Within DFT-PBEsol, AlGe2Sb (I-42d) is found to have a GH of 32.99 GPa, a Young's modulus E in the Hill approximation of 82.87 GPa, an elastic stiffness coefficient c11 of 86.34 GPa, an elastic stiffness coefficient c12 of 42.53 GPa, an elastic stiffness coefficient c13 of 40.54 GPa and an elastic stiffness coefficient c33 of 89.65 GPa.
monoclinic LaCoB2 (Cc, monoclinic) was studied in MACE-MPA-0 (machine-learned potential), where its GH equals 51.56 GPa, its Young's modulus E in the Hill approximation equals 136.6 GPa, its highest Gamma-point phonon wavenumber of the calculated cell equals 846.2 1/cm, its Hill-averaged Poisson ratio equals 0.324, its vL (polycrystal) equals 5.639 km s⁻¹ and its aggregate shear-wave velocity VS equals 2.875 km s⁻¹.
Pd7Cu4Ga (P-3m1) was studied in PET-OMAD-S (machine-learned potential), where its GH equals 33.85 GPa, its Young's modulus E in the Hill approximation equals 95.32 GPa, its elastic stiffness coefficient c11 equals 273.0 GPa, its elastic stiffness coefficient c12 equals 146.1 GPa, its elastic stiffness coefficient c13 equals 99.92 GPa and its elastic stiffness coefficient c33 equals 319.5 GPa.
Within SevenNet-0+D3(BJ) (machine-learned potential), tetragonal ordered ZnS0.8Se0.2 (I-4, tetragonal) is found to have a GH of 28.58 GPa, a Young's modulus E in the Hill approximation of 75.96 GPa, an elastic stiffness coefficient c11 of 105.2 GPa, an elastic stiffness coefficient c12 of 54.30 GPa, an elastic stiffness coefficient c13 of 62.33 GPa and an elastic stiffness coefficient c33 of 97.12 GPa.
Within PET-OMat-S+D3(BJ) (machine-learned potential), Ga4Al4TeSe3S4 (P3m1) is found to have a GH of 18.19 GPa, a Young's modulus E in the Hill approximation of 45.37 GPa, an elastic stiffness coefficient c11 of 98.91 GPa, an elastic stiffness coefficient c12 of 26.24 GPa, an elastic stiffness coefficient c13 of 9.39 GPa and an elastic stiffness coefficient c33 of 30.51 GPa.
Within DFT-PBEsol, monoclinic Sr2CaIn2As4 (C2/m, monoclinic) is found to have a GH of 21.52 GPa, a Young's modulus E in the Hill approximation of 55.50 GPa, a Hill-averaged Poisson ratio of 0.290, a vL (polycrystal) of 3.736 km s⁻¹, an aggregate shear-wave velocity VS of 2.033 km s⁻¹ and a θD from elastic constants of 226.8 K.
In3Ga2As2Sb3 (R3m) was studied in PET-OMat-S (machine-learned potential), where its GH equals 23.00 GPa, its Young's modulus E in the Hill approximation equals 58.61 GPa, its elastic stiffness coefficient c11 equals 78.30 GPa, its elastic stiffness coefficient c12 equals 28.48 GPa, its elastic stiffness coefficient c13 equals 22.32 GPa and its elastic stiffness coefficient c33 equals 85.96 GPa.
Within PET-OMat-S (machine-learned potential), orthorhombic SrMgAu (Pnma, orthorhombic) is found to have a GH of 17.07 GPa, a Young's modulus E in the Hill approximation of 44.80 GPa, a Hill-averaged Poisson ratio of 0.312, a vL (polycrystal) of 3.130 km s⁻¹, an aggregate shear-wave velocity VS of 1.636 km s⁻¹ and a θD from elastic constants of 182.1 K.
Within DFT-PBEsol, hexagonal caesium manganese bromide (CsMnBr3) (P63/mmc, hexagonal) (remark: not the ground state) is found to have a GH of 6.00 GPa, a Young's modulus E in the Hill approximation of 15.88 GPa, an elastic stiffness coefficient c11 of 26.95 GPa, an elastic stiffness coefficient c12 of 9.33 GPa, an elastic stiffness coefficient c13 of 5.74 GPa and an elastic stiffness coefficient c33 of 39.78 GPa. When it is measured, the C33 is 39.3 GPa (single crystal, 298 K, ultrasonic phase comparison).
Within PET-OMAD-S (machine-learned potential), monoclinic Pb4SnS5 (C2/m, monoclinic) is found to have a GH of 25.49 GPa, a Young's modulus E in the Hill approximation of 65.97 GPa, a Hill-averaged Poisson ratio of 0.294, a vL (polycrystal) of 3.466 km s⁻¹, an aggregate shear-wave velocity VS of 1.872 km s⁻¹ and a θD from elastic constants of 211.9 K.
TiNb2Ru6Al3 (Immm) was studied in MACE-MPA-0 (machine-learned potential), where its GH equals 130.4 GPa, its Young's modulus E in the Hill approximation equals 334.0 GPa, its Hill-averaged Poisson ratio equals 0.281, its vL (polycrystal) equals 7.025 km s⁻¹, its aggregate shear-wave velocity VS equals 3.877 km s⁻¹ and its θD from elastic constants equals 525.1 K.
Within DFT-PBEsol, orthorhombic InGa3Al2P6 (Pmm2, orthorhombic) is found to have a GH of 45.98 GPa, a Young's modulus E in the Hill approximation of 116.2 GPa, a Hill-averaged Poisson ratio of 0.264 and an empirically predicted hardness HV of 6.942 GPa.